DFT results

VSc3O6 (R-3, rhombohedral); r2SCAN+U shifted to the HSE06 gap; ordinary-ray index of refraction at a wavelength of 589 nm: 2.06; refractive index n in the crystallographic c direction at λ = 589 nm: 2.05
NpRb3Sb3Se8 (R-3m, rhombohedral); r2SCAN+rVV10 shifted to the HSE06 gap; ordinary-ray index of refraction at a wavelength of 589 nm: 3.54; refractive index n in the crystallographic c direction at λ = 589 nm: 2.88
Ni3Ta2Se8 (Pbam, orthorhombic); r2SCAN shifted to the HSE06 gap; real part of the refractive index for E ∥ a at 589 nm: 3.71; refractive index at 589 nm for light polarized along b: 3.29; refractive index n in the crystallographic c direction at λ = 589 nm: 4.08
Ge2WF8 (P-1, triclinic); r2SCAN+U+rVV10 shifted to the HSE06 gap; refractive index at 589 nm for light polarized at 22° to a: 1.72; real part of the refractive index at 589 nm with the electric field 36° off the b axis: 1.76; refractive index at 589 nm at 35° to the c axis: 1.81
ScAsO4·H2O (P-1); r2SCAN shifted to the HSE06 gap; real part of the refractive index at 589 nm with the electric field 35° off the b axis: 1.71; refractive index at 589 nm at 17° to the c axis: 1.72; real part of the refractive index at 589 nm with the electric field 55° off the b axis: 1.74
InLaSr2Se4 (P2/m, monoclinic); r2SCAN+rVV10 shifted to the HSE06 gap; refractive index at 589 nm nearly normal to the bc plane: 2.79; refractive index at 589 nm for light polarized along b: 2.89; refractive index at 589 nm at 5° to the c axis: 3.30
VFr2I5 (Fmm2, orthorhombic); r2SCAN+U+rVV10 shifted to the HSE06 gap; real part of the refractive index for E ∥ a at 589 nm: 2.17; refractive index at 589 nm for light polarized along b: 2.06; refractive index n in the crystallographic c direction at λ = 589 nm: 2.09
ScAsTe (Pnma, orthorhombic); r2SCAN shifted to the HSE06 gap; real part of the refractive index for E ∥ a at 589 nm: 5.01; refractive index at 589 nm for light polarized along b: 4.40; refractive index n in the crystallographic c direction at λ = 589 nm: 4.92
DyLa3O6 (R-3, rhombohedral); r2SCAN shifted to the HSE06 gap; ordinary-ray index of refraction at a wavelength of 589 nm: 1.97; refractive index n in the crystallographic c direction at λ = 589 nm: 1.96
CrCu2Se4 (I-42m, tetragonal); r2SCAN+rVV10 shifted to the HSE06 gap; ordinary-ray index of refraction at a wavelength of 589 nm: 3.70; refractive index n in the crystallographic c direction at λ = 589 nm: 3.07
HfCdBi2O6 (R3, rhombohedral); r2SCAN shifted to the HSE06 gap; ordinary-ray index of refraction at a wavelength of 589 nm: 2.37; refractive index n in the crystallographic c direction at λ = 589 nm: 2.29
BiTb2Tl3Se6 (C2/m, monoclinic); r2SCAN+rVV10 shifted to the HSE06 gap; refractive index at 589 nm for light polarized along b: 3.58; refractive index at 589 nm nearly normal to the bc plane: 3.63; refractive index at 589 nm at 5° to the c axis: 3.76
Bi3SrO4Cl3 (I4mm, tetragonal); r2SCAN+rVV10 shifted to the HSE06 gap; ordinary-ray index of refraction at a wavelength of 589 nm: 2.39; refractive index n in the crystallographic c direction at λ = 589 nm: 2.37
Tb2SrS4 (Pnma, orthorhombic); r2SCAN shifted to the HSE06 gap; real part of the refractive index for E ∥ a at 589 nm: 2.43; refractive index at 589 nm for light polarized along b: 2.49; refractive index n in the crystallographic c direction at λ = 589 nm: 2.48
La4Ca3O9 (R3, rhombohedral); r2SCAN shifted to the HSE06 gap; ordinary-ray index of refraction at a wavelength of 589 nm: 1.95; refractive index n in the crystallographic c direction at λ = 589 nm: 1.92
CrN2 (P63/mmc, hexagonal); r2SCAN shifted to the HSE06 gap; ordinary-ray index of refraction at a wavelength of 589 nm: 5.77; refractive index n in the crystallographic c direction at λ = 589 nm: 5.50